Computed values

Pb2PtS6 (C2/m) by HSE06 (remark: doubtful: the gap is so narrow that the bands may be crossed or inverted) => calculated smallest direct gap 0.454 eV